DFT results

PBE0-D3(BJ)/SMD//B3LYP-D4 predicts that the aqueous cleavage of the Ti-N bond of Ti(OOH)(OH)2-NHTi(OH)3 (a cluster model of titanium nitride in peroxide) by HCl (3 more waters included explicitly, 1 mol dm⁻³ etchant with its components already associated, metal first takes up the new ligand) (remark: this method missed its lab check; the change with temperature is unreliable; the metal has fewer neighbors than in many solids, so may react far more easily than its film; the metal may hold too few waters; ωB97M-V's barriers on metals are below measured ones; forms with a further bridge, which can be much lower, were left out) has a log10 of the Eyring rate per bond in s⁻¹ (80 °C, 1 mol/L of preassociated etchant) of 6.6.
r2SCAN meta-GGA gives a vacancy of Ti next to interstitial H in rutile TiO2 (space group P42/mnm) (charge -3) a Bader charge of O (one atom 1.5 Å from the defect's centre) of -1.27 e, a Bader charge of O (mean over 3 atoms 2.1 Å from the defect's centre) of -1.03 e, a Bader charge of O (one atom 2.3 Å from the defect's centre) of -1.03 e, a Bader charge of Ti (one atom 2.6 Å from the defect's centre) of 2.32 e, a Bader charge of O (one atom 2.7 Å from the defect's centre) of -1.03 e and a Bader charge of O (mean over 2 atoms 3.1 Å from the defect's centre) of -1.18 e.
r²SCAN with a full core hole predicts that an O atom (neighbours Ga at 1.83 Å (which has 4 O), Ga at 1.93 Å (4 O), Ga at 2.02 Å (5 O); 2.38 Å from the defect) at an O vacancy (charge 0; the missing O was bonded to 4 Ga; nearest metals Ga at 1.4 Å, Ga at 2.0 Å, Ga at 2.1 Å, Ga at 2.2 Å and Ga at 3.4 Å) in amorphous-phase Ga2O3 (convolved with a 1 eV broadening function, energies calibrated on the observed peak of ZnO) (remark: such values missed their lab check; a learned potential made the glass) has an onset of the O K-edge absorption (where the cross-section reaches 0.25 Mb) of 532.39 eV, a centroid of the O K-edge absorption (over 528 to 548 eV) of 538.77 eV, a peak energy of the O K-edge absorption (1st of 2 peaks) of 534.0 eV and a peak energy of the O K-edge absorption (2nd of 2 peaks) of 538.3 eV.
r²SCAN-D4/SMD//B3LYP-D4 with 12 explicit outer waters predicts that the aqueous equilibrium [Ce(SO4)(H2O)7]⁺ + SO4²⁻ ⇌ [Ce(SO4)2(H2O)6]⁻ + H2O (ligand, in any protonation state: sulfate) (remark: the same calculation in ωB97M-V/SMD missed its lab check; the method's mean absolute error on like measurements is 1.9 log units; Ce's f orbital was held fixed, which can move it by several kJ/mol) has a log10 of the binding constant at 25 °C of 4.9.